First-principles data

Q: What does PBEsol ΔSCF on r2SCAN+rVV10 geometries give for a surface Al atom (bonded to 5 O, and to F of the adsorbate; 5.5 Å below the adsorbate-free surface's top heavy atom) beside reacted HF (split into F (on Al) and H (on O)) on amorphous Al₂O₃ with 7.2 F atoms/nm² (coverage 0.90 × 10¹⁴ cm⁻²) (remark: its lab check passed, but had no case like this; one small patch, and a learned potential made the glass; the surface is metastable, as it has a lower form; its calibration, in a metal, may not carry over; other products may be lower)?
A: The Al 2p3/2 XPS peak position on a binding-energy scale zeroed at the adsorbate-free surface's vacuum level and calibrated with one measured line is 80.90 eV.